We ran DFT-HSE06 on the Σ21 (4-21)[11-2] symmetric tilt grain boundary in diamond-cubic Si (remark: from thin grains and few k-points, so it can be tenths of an eV off) and found that its calculated band gap is 1.52 eV, its highest occupied level relative to the bulk valence band maximum is -0.08 eV and its lowest empty level relative to the bulk conduction band minimum is 0.31 eV.